1. CsBeVTe3 [P21/m]: r2SCAN+rVV10 shifted to the HSE06 gap calculated onset–gap separation (E_onset − E_gap) 0.48 eV, absorption threshold for vertical transitions at α = 10 μm⁻¹ 1.05 eV, absorption coefficient at 589 nm from direct transitions 16 per μm, ideal PCE at 0.5 μm absorber thickness (direct transitions only) 1.4 %
2. CaRhSn3 [I4mm]: DFT-r2SCAN plasma energy 3.98 eV, root-mean-square Fermi velocity 6.48 ×10⁵ m/s, resistivity–mean free path product (ρλ) 20.9 ×10⁻¹⁶ Ω m², plasma frequency along the direction where it is lowest 3.64 eV, maximum plasma frequency 4.58 eV, product of resistivity and electron mean free path along the most favourable axis 16.0 ×10⁻¹⁶ Ω m²